HSE gives the (100) face of CuZn2Al (Pmmn, orthorhombic) (4.3 Å thick film) (remark: doubtful: it includes the strain energy of another functional's geometry) a surface energy per unit area of 0.7 J m⁻².

r²SCAN+rVV10+SOC predicts that the (100) face of MgHg2S3 (Cmc2_1, orthorhombic) (12.3 Å thick film) (remark: doubtful: it includes the strain energy of another functional's geometry) has a surface energy per unit area of 0.3 J m⁻².